Computed values

rhombohedral YBiSeS₂ (space group R3m, rhombohedral) was studied in rev-vdW-DF2, where its formation energy from the elements equals -1.26 eV/atom.

Within r2SCANh, monoclinic AlTaO₃ (space group Cm, monoclinic) is found to have a formation energy from the elements of -2.93 eV/atom.

SiC2 (space group P41212) was studied in DFT-HSE06, where its formation energy from the elements equals 0.23 eV/atom.

Within r2SCAN+rVV10, Tm5Te8 (space group R-3m) is found to have a formation energy from the elements of -1.50 eV/atom.

Within DFT-r2SCAN, rhombohedral RbBiTe₂ (space group R3̄m, rhombohedral) is found to have a formation energy from the elements of -0.73 eV/atom.

Within DFT-r2SCAN, orthorhombic SnB₂O₄ (space group Ama2, orthorhombic) is found to have a formation energy from the elements of -2.10 eV/atom.

cubic TcTeS (space group F4̄3m, cubic) was studied in r2SCAN+rVV10, where its formation energy from the elements equals -0.60 eV/atom.

cubic Cs₂KLaH₆ (space group Fm3̄m, cubic) was studied in DFT-HSE06, where its formation energy from the elements equals -0.27 eV/atom.

Within DFT-r2SCAN, orthorhombic LuCoB₄ (space group Pbam, orthorhombic) is found to have a formation energy from the elements of -0.63 eV/atom.

tetragonal W₄CuSi₇ (space group P4mm, tetragonal) was studied in DFT-r2SCAN, where its formation energy from the elements equals -0.15 eV/atom.

Within r2SCAN+rVV10, trigonal Zn₂Ge₂Te₅ (space group P3̄m1, trigonal) is found to have a formation energy from the elements of -0.15 eV/atom.

Within r2SCAN+rVV10, CuAsO2 (space group Pbcm) is found to have a formation energy from the elements of -0.93 eV/atom.